DFT results

Formula & Symmetry & System & Method & Remark & Debye temperature derived from elastic moduli [K] & lab value \\
\hline
InAl3PSb3 & Pmm2 & - & MACE-MPA-0 (machine-learned potential) & - & 261.3 & - \\
RuH3 & Pm-3m & on the lattice of FeH3 & r²SCAN & doubtful & 896.7 & - \\
ZrScMg & I4mm & - & GGA-PBEsol & - & 345.2 & - \\
CeCs$_2$I$_6$ & P$\bar{3}$m1 & - & SG4 & - & 75.80 & - \\
SnKP & P6$_3$mc & - & LDA & - & 267.5 & - \\
PdTa & P4/mmm & - & r²SCAN & - & 303.9 & - \\
CrVNb$_2$ & P4/mmm & - & HSE06 & - & 222.4 & - \\
MnZn$_4$Se$_4$Te & I$\bar{4}$ & - & r²SCAN & - & 253.0 & - \\
AlIn$_6$AsP$_2$Sb$_4$ & Cm & - & PET-MAD-S 1.6 (machine-learned potential) & - & 230.9 & - \\
SnCaAs$_2$O$_8$ & C2/m & - & GGA-PBEsol & - & 405.6 & - \\
KHBr2 & R-3m & - & r²SCAN & - & 74.17 & - \\
ordered GaP$_{0.25}$As$_{0.25}$Sb$_{0.5}$ & Cm & - & PET-OMat-S (machine-learned potential) & - & 281.6 & - \\
Co$_4$FeW$_3$ & I4/mmm & - & MACE-MPA-0 (machine-learned potential) & - & 391.1 & - \\
ordered NaIn$_{0.5}$Al$_{0.5}$Te$_2$ & I$\bar{4}$ & - & WC & - & 123.4 & - \\
Zn$_3$Be$_2$SSe$_4$ & I$\bar{4}$m2 & - & optPBE-vdW & - & 331.8 & - \\
Au$_3$Ag$_5$ & P2/m & - & r²SCAN & - & 191.4 & - \\
VCoSi & R-3m & - & HSE06 & - & 568.2 & - \\
AlB2-type WB$_2$ & P6/mmm & - & HSE06 & - & 589.0 & - \\
Al$_2$STe$_2$ & Imm2 & - & GGA-PBEsol & - & 221.7 & - \\
ordered Mg$_{0.5}$Cd$_{0.5}$Te & P$\bar{4}$m2 & - & r²SCAN & - & 176.3 & - \\
ordered ScSb$_{0.5}$As$_{0.5}$ & R$\bar{3}$m & - & r²SCAN & - & 355.6 & - \\
NbC & Immm & with the lattice vectors of NbB & r²SCAN & - & 764.0 & unstrained NbC (Fm-3m): Debye temperature = 761 K (calorimetric, per gram-atom basis, average or preferred value, low-temperature heat capacity) \\
Ni3Ga & I4/mmm & - & r²SCAN & - & 414.1 & - \\
L21 InFeCo$_2$ & - & - & GGA-PBEsol & - & 385.6 & - \\